Calculated properties

compound; case; theory; remark; ¹⁷O C_Q [MHz]
amorphous InGaO_x (In/Ga = 1/1); O atom (bonded to 2 In and 2 Ga at 1.86 to 2.37 Å), pristine, quenched model 4; HSE06 on r2SCAN geometries; "such values missed their lab check; a learned potential made the glass"; 3.23